Simulation summary

r2SCAN+rVV10 run on I1 Pa1 S2 (space group Pmmn) finished: m_e* = 3.90 m0
r2SCAN+rVV10 run on Na4ThS4 (space group C2/m) finished: m_e* = 1.40 m0